{"formula": "NbAu2", "sg": "No. 191", "case": "lithium-on-niobium substitution, 1 in 9", "xc": "r2SCAN meta-GGA", "unit cell dimension a [angstrom]": 4.660, "lattice constant c [angstrom]": 2.748, "average bond length at the dopant site (14 nearest neighbors) [angstrom]": 2.994, "relative change in mean atomic volume [%]": 0.100}
{"formula": "Pb2SO4F2", "sg": "No. 15", "case": "selenium-on-fluorine substitution, 1 in 8", "xc": "HSE06 hybrid DFT", "remark": "doubtful: two programs disagree under PBEsol", "maximum atom-resolved spin moment [μB]": 0.662}
{"formula": "InSbCl6", "sg": "No. 149", "case": "neutral interstitial chlorine, 24-atom cell", "xc": "HISS", "remark": "doubtful", "theoretical width of the largest electronic gap close to EF [eV]": 1.982}
{"formula": "HfTiSSe3", "case": "neutral vacant titanium site in a sheet, 36-atom cell", "xc": "GGA-PBEsol", "theoretical width of the largest electronic gap close to EF [eV]": 0.316, "theoretical electronic gap between occupied and empty levels [eV]": 0.316}